DFT results

Ca2Ag9Sn (R-3m), 119Sn Mössbauer spectrum
functional: r2SCAN
Sn isomer shift relative to CaSnO<sub>3</sub> or SnO<sub>2</sub>: 2.72 mm/s
quadrupole splitting ΔE<sub>Q</sub> of Sn: 0.71 mm/s
principal component of the electric field gradient at the tin site: -8.57 ×10²¹ V/m²
asymmetry parameter η of the Sn EFG tensor: 0.00

La<sub>2</sub>Zn<sub>3</sub>GaAl<sub>4</sub> (P-4m2)
functional: r2SCAN
shear modulus: 46.1 GPa
Young's modulus (Y): 115 GPa
Poisson ratio (ν): 0.25
mass density: 5.42 g/cc
inverse volume compressibility: 77.7 GPa
universal anisotropy factor A<sub>U</sub>: 0.38

Ca<sub>2</sub>Co<sub>2</sub>AlC (Immm)
functional: r2SCAN
plasma energy ħω_p: 2.62 eV
√⟨v_F²⟩: 3.02 ×10⁵ m/s
electrical resistivity times electron MFP: 24.1 ×10⁻¹⁶ Ω m²
ħω_p,min: 0.84 eV
largest principal value of ω<sub>p</sub>: 3.29 eV
figure of merit ρλ along the optimal transport axis: 16.8 ×10⁻¹⁶ Ω m²

Hf<sub>2</sub>ZrN (Cmmm)
functional: r2SCAN
unscreened free-carrier plasma energy ħω_p: 3.74 eV
minimum Drude plasma frequency over polarization directions: 3.01 eV
lowest plasmon excitation energy: 16.63 eV
solar absorptivity of the opaque material: 46 %
visible light transmittance of a 10 nm film: 24 %
hyperbolic spectral bandwidth Δ(ħω): 0.00 eV